Computed values

Calculations on Co3TiN in Pm-3m, #221 with WC yield a magnetic moment per atom of 0.46 Bohr magnetons per atom.
With WC, we obtain for a (110) film of MnGa (about 9 Å thick ({100} on the underlying cubic axes), with Pt for the outermost Ga) a magnetic moment per atom of 1.48 Bohr magnetons per atom.
Calculations on the (11-20) O3-type sodium chromium disulfide surface (8.8 Å slab) with HSEsol yield a magnetic moment per atom of 0.75 Bohr magnetons per atom.
Calculations on a (10-10)-cut slab of CrTe (chromium monotelluride) (slab thickness of about 10 Å) with r²SCAN+rVV10 yield a magnetic moment per atom of 1.99 Bohr magnetons per atom.
With BLYP, we obtain for the (100) Fe6Mn surface in C2/m, #12 (8.7 Å slab) a magnetic moment per atom of 2.17 Bohr magnetons per atom.
Calculations on the (001) CoMnLi2As2 surface in P-4m2, #115 (6.2 Å slab) with DFT (PBE) (remark: doubtful) yield a magnetic moment per atom of 0.26 Bohr magnetons per atom.
With DFT-LDA, we obtain for NaCl-type gadolinium nitride a magnetic moment per atom of 3.50 Bohr magnetons per atom. In the lab, it shows a saturation moment per atom of 3.3 μB (0 K).
Calculations on Co2PtCu in Pmmm with DFT (PBE) yield a magnetic moment per atom of 0.97 Bohr magnetons per atom.
Calculations on RuZrPbSrO6 in I-4, #82 with DFT (PBEsol) yield a magnetic moment per atom of 0.20 Bohr magnetons per atom.
With rSCAN, we obtain for a two-dimensional crystal of Cr2Si2TeS5 (remark: not the ground state) a magnetic moment per atom of 0.60 Bohr magnetons per atom.
Calculations on the (11-20) ZnMnSe2 surface in P3m1, #156 (8.1 Å slab) with DFT (PBE) yield a magnetic moment per atom of 1.25 Bohr magnetons per atom.
Calculations on a (10-10)-cut slab of NbMnAs2 (roughly 9 Å in thickness, outermost As sites occupied by P) with DFT (PBE) yield a magnetic moment per atom of 0.88 Bohr magnetons per atom.
With DFT (PBE), we obtain for the (001) MnSr2O4 surface in I4/mmm, #139 (18.8 Å slab) (remark: not the ground state) a magnetic moment per atom of 0.43 Bohr magnetons per atom.
With DFT (PBE), we obtain for NiFeLuB2C in I-4m2, #119 a magnetic moment per atom of 0.13 Bohr magnetons per atom.
With DFT (PBEsol), we obtain for monoclinic sodium nickel oxide a magnetic moment per atom of 0.25 Bohr magnetons per atom.
With DFT (PBEsol), we obtain for the (100) NbVO4 surface in I-4m2, #119 (7.8 Å slab) a magnetic moment per atom of 0.33 Bohr magnetons per atom.